Calculated properties

## Au at the bcc Mo Σ3(110) twist grain boundary, area per solute atom of 0.84 nm²
PBEsol results
remark: the same calculation in r2SCAN missed its lab check
segregation energy from a substitutional site in bulk Mo (negative if bound) (most stable site): -0.43 eV